When La2Ge2Te in R-3m is calculated with DFT-r2SCAN, the density of states within about 0.2 eV of the Fermi level is 0.380 states/eV per atom, the Drude plasma energy (mean over directions) is 3.301 eV, the Drude plasma energy (in the basal plane) is 3.898 eV, the Drude plasma energy (along c) is 1.514 eV, the resistivity times mean free path, ρλ (mean over directions) is 26.50 10⁻¹⁶ Ω m² and the resistivity times mean free path, ρλ (in the basal plane) is 19.76 10⁻¹⁶ Ω m².